At the DFT-HSE06 level, Mg₃HgSe₄ (P4̄3m, no. 215) shows a calculated band gap of 2.3 eV.
At the DFT-PBEsol level, BeZnSe₂ (P3m1, no. 156) (-3% uniaxial strain along [0001]) (remark: without LO-TO splitting) shows a highest zone-center phonon frequency of 526 cm-1.
At the DFT (LDA) level, ZrSn₂S₃Se₃ (P3m1, no. 156) (-0.5% biaxial strain in the (0001) plane) shows a calculated band gap of 0.2 eV.
At the rVV10 level, Mo3Se4TeS (Cm) shows a volume of 22 Å³/atom.
According to HISS+SOC, YZr2Rh3 (P4/mmm) has a calculated band gap of 0.0 eV.
According to DFT (LDA), BiSeO (I4/mmm, no. 139) (remark: without LO-TO splitting) has a highest zone-center phonon frequency of 407 cm-1.
According to HSE06+BSE, Be₂PN₃ (Cmc2₁, no. 36) has a refractive index at 589 nm with excitons of 2.166.
At the DFT-PBEsol level, Rb₂AgTeH (P4/mmm, no. 123) shows a volume of 29 Å³/atom.